Computed values

formula & space group & case & functional & remark & result \\
\hline
gaseous Ir(dmae)2 & - & name: bis(2-dimethylaminoethoxo)iridium & G0W0@ωB97X-D3(BJ)//ωB97X-D3(BJ) & not checked against measurements & BE of occupied level 19 (levels counted from the highest, degeneracies grouped) 14.4 eV; BE of occupied level 20 (levels counted from the highest, degeneracies grouped) 14.5 eV; BE of occupied level 21 (levels counted from the highest, degeneracies grouped) 14.9 eV; BE of occupied level 22 (levels counted from the highest, degeneracies grouped) 15.9 eV; BE of occupied level 23 (levels counted from the highest, degeneracies grouped) 16.6 eV; BE of occupied level 24 (levels counted from the highest, degeneracies grouped) 19.2 eV \\
clean AlN(10$\bar{1}$0) & - & B atom (in BF2; bonded to 2 F, and to N of the surface) of reacted BF3 (split into BF2 (on Al and N) and F (on Al)), surface coverage 1.08 nm⁻² & PBEsol ΔSCF on r²SCAN+rVV10 geometries & not checked against measurements; other products may be lower; less sure, as electrons probably drifted into a level that the hole pulls down & B 1s CLS relative to B coordinated to 3 F in an isolated BF$_3$ molecule -3.70 eV \\
SiH$_2$I$_2$* → SiHI$_2$* + H* step on a CoSi(100) slab with Co/Si termination and 3.2 Me-amd per nm² already adsorbed & - & 1.56 nm² cell, Me-amd: N,N'-dimethylacetamidinate & harmonic transition-state theory on rev-vdW-DF2 & this method missed its lab check on clean surfaces' barriers; the layer has a lower arrangement that the search missed; the barrier may be too low, as DFT didn't follow the whole path; any barrier to entering the layer is left out & log10 γ (reaction probability per gas-phase collision with the surface, no blocking by the layer, 300 °C) -3.8 \\
tetragonal zirconium silicate (ZrSiO$_4$) & I4$_1$/amd, #141 & N–N defect pair (N$_{\mathrm{O}}$–N$_{\mathrm{O}}$), defect charge +1, electron spin 1/2, point symmetry ~C1 & HSE & a lower, rearranged state exists & summed spin population Σρ(N) 0.84 electrons; summed spin population Σρ(O) 0.09 electrons; summed spin population Σρ(Si) 0.04 electrons; summed spin population Σρ(Zr) 0.04 electrons \\
Si(111) surface whose outermost atoms are each bonded to one terminal H & - & ordered monolayer of the alkene C8H7F9 (Si-H* + R-CH=CH2 → Si-CH2CH2R*, R = 1H,1H,2H,2H-perfluorohexyl), coverage 2.23 molecules nm⁻², 2 per surface cell & rev-vdW-DF2 & not checked against measurements & SAM formation energy per molecule vs the unfunctionalized surface and gas-phase precursor (negative if exothermic) -1.84 eV; ΔE$_{rxn}$ per unit area (vs uncoated surface + gas, negative if exothermic) -4.1 eV/nm² \\
a-InGaO (In:Ga = 2:1) & - & O atom (neighbours Ga at 1.93 Å (which has 6 O), Ga at 2.02 Å (5 O), In at 2.22 Å (6 O), In at 2.23 Å (6 O); 3.0 Å from the defect) at an O vacancy (charge +2; the missing O was bonded to 2 In and 1 Ga; nearest metals Ga at 2.0 Å, In at 2.2 Å, In at 2.6 Å, In at 3.0 Å and Ga at 3.4 Å) & r²SCAN & such values missed their lab check; a learned potential made the glass; the sign means little, as η is near 1 & ¹⁷O QCC (C_Q) 2.19 MHz; asymmetry parameter of the nuclear quadrupole interaction 0.91 \\
Ir(111) with no preadsorbed species & - & band of the bend of CH bonded to two C and Co (the 6th highest in wavenumber of 6 such; 4 modes per cell) at the reacting site after the step CoCp(CO)2 → Co(C5H5)(CO)* + CO*, 1.0 nm² per periodic cell & r²SCAN+rVV10 & not checked against measurements; the product may have lower forms & IR intensity per cell with the field normal to the surface 32 km/mol \\
Te_S–V_S complex with the vacancy across the layer in free-standing monolayer 2H-MoS$_2$ & - & - & rev-vdW-DF2 & a lower bound, as the guest's own compounds aren't counted; not checked against measurements & ΔH$_f$(q = 0), Mo-rich, Te referenced to its elemental solid 1.44 eV; ΔH$_f$(q = 0), S-rich, Te referenced to its elemental solid 4.11 eV \\
one Mn adatom on strained Rh(111) (ε$_{xx}$ = ε$_{yy}$ = +1.5%) & - & - & RPBE & the same calculation in r2SCAN+rVV10 missed its lab check on metal adatoms & atomic adsorption energy with respect to the isolated atom (negative means binding) -3.087 eV \\
Hf$_{0.75}$Zr$_{0.25}$O$_2$ in the tetragonal P42/nmc structure with Mg replacing 6.25% of the cations, charge-balanced by vacancies on 3.12% of the O sites & - & relaxed lattice parameters and positions (zero stress), one Hf$_{23}$Zr$_7$Mg$_2$O$_{62}$ SQS, no configurational averaging & r²SCAN+rVV10 & not checked against measurements; the tetragonal cell is distorted, and is tetragonal only on average & min(a$_{pc}$, b$_{pc}$, c$_{pc}$) 5.067 Å; middle pseudocubic lattice parameter 5.068 Å; pseudocubic long-axis length 5.141 Å \\
the reaction H2* → 2 H* on Si-terminated MnP-type RhSi(011) (axes b < a < c) precovered with 8.8 Cl per nm² & - & 1.58 nm² cell & rev-vdW-DF2 & - & stretched H–H distance of the dissociating bond in the transition state 1.20 Å; absolute value of the transition-state imaginary frequency, frozen slab 427 1/cm; Q$_{ads}$^TS (Bader, net) 0.03 e; ΔZPE‡ (forward) -0.09 eV \\
hexagonal cadmium selenide & - & Cd-site Pd, growth conditions chosen to minimise the dopant's formation energy, chemical potentials of -0.26 eV (Pd) and -0.95 eV (Cd) referenced to the elements & r²SCAN+rVV10 with HSE06 band edges & not checked against measurements & ΔE$_f$(q = +2) with the Fermi energy at the VBM 1.59 eV; ΔE$_f$(q = +1) with the Fermi energy at the VBM 1.28 eV; ΔE$_f$(q = 0) with the Fermi energy at the VBM 1.74 eV; ΔE$_f$(q = -1) with the Fermi energy at the VBM 3.02 eV; ΔE$_f$(q = -2) with the Fermi energy at the VBM 5.26 eV; formation energy ΔE$_f$ with the Fermi level at the center of the bandgap 1.74 eV \\
decomposition of *HCOOH to *HCO and *OH on CO-modified Ru(0001) (CO coverage 5.9 nm⁻²) & - & slab cell with a surface area of 1.02 nm² & harmonic transition-state theory on optB88-vdW//rev-vdW-DF2 & the same calculation in rev-vdW-DF2 missed its lab check on clean surfaces' barriers & log10 of the rate constant of the forward reaction in s⁻¹ at 200 °C 8.6; log10 of the rate constant of the forward reaction in s⁻¹ at 300 °C 9.3; log10 of the rate constant of the forward reaction in s⁻¹ at 400 °C 9.8 \\
gas-phase oxidative addition TaHCp2 + SiH4 → TaH2(SiH3)Cp2 & - & - & r²SCAN-D4 on a saddle from the learned potential OrbMol-v2 & not checked against measurements; DFT didn't confirm this saddle; strong spin-orbit coupling is left out & E(TS2) − E(separated reactants), triplet path, step 2 of 2 74.2 kJ/mol \\
initially bare Ge(100), with buckled dimers (p(2×2)), then modified (added Cl: 6.3 per nm²) & - & recoil ejection of GeCl from the surface, kick along the outward normal to the group GeCl as a whole, which has 3 Ge-Ge bonds to the surface and whose Ge lies 2.03 Å below the highest atom, 1.28 nm² cell at 0 K, one trajectory after a recoil of 6.591 eV & r²SCAN molecular dynamics & - & local moment μ(GeCl) (within atomic spheres, t = 166.52 fs) 0.00 μ_B; local moment μ(GeCl) (within atomic spheres, t = 202.25 fs) 0.24 μ_B \\
hydroxylated m-HfO$_2$($\bar{1}$11) surface (OH coverage: 2.3 nm⁻² terminal, 2.3 nm⁻² bridging) & - & band of the Mo-O stretch of O bonded to Mo (one mode per cell) at the reacting site after the step O-H* + O-MoO2Cl* → (O)2MoO2* + HCl (earlier: MoO2Cl2 binds at O-H and loses Cl as HCl), 1.3 nm² per periodic cell & r²SCAN+rVV10 & not checked against measurements; other bonds also changed, which the equation doesn't show; the product may have lower forms & IR intensity per cell with the field normal to the surface 150 km/mol \\